DFT results

formula & system & theory & remark & molecular adsorption energy (negative if bound) [eV] \\
\hline
Ru(0001) (clean surface) & tricarbonyl(trimethylenemethane)ruthenium adsorbed on a full inhibitor layer of benzoic acid (bound by PhCOOH → C7H5O2* + ½ H2; 1.9 per nm²), cell footprint 1.57 nm² & r2SCAN+rVV10 & not checked against measurements & -0.66 \\
amorphous HfO2 with 6.7 OH per nm² & H2O adsorbed on a full inhibitor layer of benzotriazole (bound by benzotriazole + OH* → C6H4N3* + H2O; 4.2 per nm²), 1.19 nm² cell & ωB97M-V//r2SCAN+rVV10 & r2SCAN+rVV10 missed its lab check on layers' densities and losses; one patch of a glass that a learned potential made & -1.07 \\